{"formula": "PdPt2Se6 (palladium platinum selenide)", "sg": "No. 162", "xc": "r²SCAN+rVV10", "volume [Å³/atom]": 20.4}
{"formula": "Li2YAtO6", "sg": "R-3", "xc": "r2SCAN", "distance to the next valence band [eV]": 0.00}
{"formula": "intermetallic HfZrAg4", "sg": "No. 123", "xc": "r2SCAN", "nearest neighbours (Ag–Ag) [Å]": 2.86, "nearest neighbours (Hf–Ag) [Å]": 2.92, "nearest neighbours (Zr–Ag) [Å]": 2.95}
{"formula": "SrGe3S4", "sg": "No. 6", "xc": "HSE06", "calculated least direct gap [eV]": 1.22, "calculated band gap with spin-orbit coupling [eV]": 1.19}